First-principles data

According to DFT-r2SCAN, AlPdCa (#57) has a TCR at 300 K of 0.37 % per K, a ρ(77 K) of 2.9 μΩ-cm, a ρ_wire (8 nm, 300 K, best of three axes) of 23 μΩ-cm, a current-weighted electron mean free path at 300 K of 12 nm, a transport relaxation time τ_tr (Drude model, 300 K) of 18 fs and an electron thermal conductivity k_e at 300 K (WF law) of 38 W m⁻¹ K⁻¹.